Simulation summary

compound & space group & case & theory & result \\
\hline
Mg4HfTiS8 & P2221 & - & GGA-PBEsol & hole mass (harmonic mean over directions) 0.710 m_e \\
Co4InTl & #187 & - & PET-OMat-S (machine-learned potential) & bulk modulus 126 GPa \\
Ga2AlSb3 & #8 & - & GGA-PBEsol & formation energy -0.11 eV/atom \\
InBSb2 & #115 & -1% (001) biaxial strain & PET-OMAD-S (machine-learned potential) & energy relative to the unstrained cell 1.109 meV/atom; mean in-plane stress, positive in tension -0.725 GPa \\